First-principles data

r2SCAN+rVV10 run on Sn₃S₂Br₂ (C2/m) finished: heat of formation = -0.61 eV atom⁻¹
r2SCAN+rVV10 run on RhBa₃ (P3̄1m) finished: heat of formation = -0.18 eV atom⁻¹